- an extra Mo atom in amorphous AlN, charge +1, mean over cells' lowest sites: r²SCAN (remark: a learned potential made the glass) Bader charge of Mo 0.73 e
- 2H-WSe2:P (P63/mmc, [P] = 6.7×10²⁰ cm⁻³, 2.08% of Se sites), bulk layered crystal, periodic array of neutral dopants, at the undoped r2SCAN+rVV10 lattice, no spin-orbit coupling: HSE06 on r2SCAN+rVV10 geometries (remark: not checked against measurements; the sampled k-points may miss some valleys) hole Fermi energy measured down from the top of the valence band 0.308 eV, depth of EF below the CB edge 1.667 eV